| formula | case | functional | remark | transition level above valence band of amorphous InGaZnO4 (+5/+4) [eV] |
|---|---|---|---|---|
| N on O's site near the interface of amorphous SiO2 on amorphous InGaZnO4 | 1.3 Å into the amorphous InGaZnO4 from interface 1 | TASK | one site in one model; a metastable level in HSE06; the glass itself may hold the carrier; includes a wider rearrangement of the stack; a lower state of another sort isn't counted; an unsure charge correction; the same calculation in HSE06 missed its lab check | 0.84 |